With r2SCAN+rVV10, we obtain for cubic vanadium nitride (100) on cubic calcium selenide (100) a shortest distance across the interface of 2.98 angstrom and a potential step due to the interface dipole of 0.456 eV. Calculations on I41/amd MoB(001) on Fm-3m MgO(100) with r2SCAN+rVV10 yield a shortest distance across the interface of 2.62 angstrom and a potential step due to the interface dipole of 1.36 eV. Calculations on fcc silver(111) on trigonal magnesium iodide (0001), lattice match 2 with r2SCAN+rVV10 yield a shortest distance across the interface of 3.25 angstrom and a potential step due to the interface dipole of 0.964 eV. With r2SCAN+rVV10, we obtain for fcc platinum(111) on hexagonal palladium monotelluride (0001), lattice match 4 a shortest distance across the interface of 2.59 angstrom and a ΔΦ (Pt relative to PdTe) of 1.35 eV. With r2SCAN+rVV10, we obtain for orthorhombic Ag3Sn(001) on titanium dioxide (100) (P42/mnm) a shortest distance across the interface of 2.17 angstrom and a potential step due to the interface dipole of -0.981 eV. With r2SCAN+rVV10, we obtain for Fm-3m Cu(100) on Im-3 CoSb3(110) a shortest distance across the interface of 2.32 angstrom. With r2SCAN+rVV10, we obtain for fcc platinum(100) on PbFCl-type lanthanum fluorosulfide (001) a shortest distance across the interface of 2.39 angstrom and a potential step due to the interface dipole of 1.09 eV. Calculations on L21 Co2FeAl(100) on orthorhombic strontium stannate (010) with r2SCAN+rVV10 yield a shortest distance across the interface of 1.91 angstrom and a potential step due to the interface dipole of 0.150 eV.